Calculated properties

## an O vacancy near the interface of monoclinic HfO2(001) on amorphous SiO2, 0.6 Å into the amorphous SiO2 from interface 2, at a site bonded to 1 Hf + 1 Si
HISS results
remark: one site in one model; not converged with the cell's size; the same calculation in HSE06 missed its lab check
Fermi level above the monoclinic HfO2 VBM at which charge states +2 and 0 have equal formation energy: 4.22 eV